DFT results

[DFT-PBEsol] SrCuO2 in Cmcm, -2% biaxial strain in the (010) plane: lowest zone-centre optic mode frequency (negative when imaginary) = 80.50 1/cm
[MACE-MPA-0 (machine-learned potential)] TaNi5 in C2/m: bulk elastic modulus = 209 GPa
[DFT-HSE06] NbIr7 in Fm-3m: mean density of states in a window of roughly ±0.2 eV centred on EF = 0.642 states/eV per atom
[DFT-PBEsol] ordered Mg0.6Zn0.4O in R-3m: bulk elastic modulus = 171 GPa
[DFT-HSE06] ordered Cs0.5K0.25Rb0.25CaSb in I4mm, uniaxial strain ∥ [100]: -1%: calculated smallest valence-to-conduction band gap at the same k-point = 2.245 eV
[PET-OMat-S (machine-learned potential)] Ca2NiPt3 in R-3m: Voigt–Reuss–Hill shear modulus = 55.37 GPa, Young's modulus (Voigt–Reuss–Hill average) = 144.0 GPa, elastic stiffness coefficient c11 = 216.3 GPa, elastic stiffness coefficient c12 = 88.06 GPa, elastic stiffness coefficient c13 = 70.27 GPa, elastic stiffness coefficient c33 = 196.8 GPa
[WC] Co4HfV3 in Im-3m: mean density of states in a window of roughly ±0.4 eV centred on EF = 1.134 states/eV per atom, spin polarization ratio near the Fermi energy = 57.28 %, maximum spin magnetic moment on a single atom = 1.110 Bohr magnetons
[PET-OMat-S (machine-learned potential)] TiMoCo6 in P4/mmm: formation enthalpy = -0.16 eV/atom